Computed values

Task: estimate the ωB97M-V//r2SCAN+rVV10 result for benzoic acid adsorbed on amorphous HfO2 with 6.7 OH per nm² (1.19 nm² cell) (remark: not checked against measurements; one patch of a glass that a learned potential made).
Answer: molecular adsorption energy (negative if bound) -1.80 eV

Task: estimate the ωB97M-V//r2SCAN+rVV10 result for tetrakis(dimethylamido)titanium adsorbed on amorphous Si3N4 with surface densities of 4.3 NH2 and 4.3 NH per nm² (simulation cell cross-section 1.16 nm²) (remark: not checked against measurements; one patch of a glass that a learned potential made; the slab has a lower form).
Answer: molecular adsorption energy (negative if bound) -1.00 eV

Q: What does r2SCAN+rVV10 give for bis(cyclopentadienyl)ruthenium adsorbed on bare W(110) (1.13 nm² cell) (remark: crowded by its periodic images; the adsorbed molecule has a nearly broken bond)?
A: The molecular adsorption energy (negative if bound) is -3.50 eV.

Task: estimate the r2SCAN+rVV10 result for acetone adsorbed on amorphous SiO2 surface with an OH density of 4.1 nm⁻² (simulation cell cross-section 1.45 nm²) (remark: not checked against measurements; one patch of a glass that a learned potential made; the slab has a lower form).
Answer: molecular adsorption energy (negative if bound) -1.16 eV

Q: What does optB88-vdW//r2SCAN+rVV10 give for MoCl5 adsorbed on a full inhibitor layer of pyrrole (bound by pyrrole + OH* → C4H4N* + H2O; 2.7 per nm²) on amorphous Al2O3 surface with an OH density of 7.2 nm⁻² (simulation cell cross-section 1.11 nm²) (remark: not checked against measurements; one patch of a glass that a learned potential made; the slab has a lower form)?
A: The molecular adsorption energy (negative if bound) is -1.54 eV.

Task: estimate the rev-vdW-DF2//r2SCAN+rVV10 result for tricarbonyl(trimethylenemethane)ruthenium adsorbed on a full inhibitor layer of C6H6 (bound by C6H6 → C6H6*; 2.5 per nm²) on Ru(0001) (clean surface) (simulation cell cross-section 1.57 nm²) (remark: not checked against measurements).
Answer: molecular adsorption energy (negative if bound) -0.43 eV

Q: What does rev-vdW-DF2//r2SCAN+rVV10 give for Mo(CO)6 adsorbed on a full inhibitor layer of butylamine (bound by BuNH2 → C4H10N* + ½ H2; 5.9 per nm²), less one molecule per cell, on Mo(110) (clean surface) (simulation cell cross-section 1.54 nm²) (remark: not checked against measurements; it binds more strongly between the inhibitors; its electronic state is in doubt)?
A: The molecular adsorption energy (negative if bound) is -0.40 eV.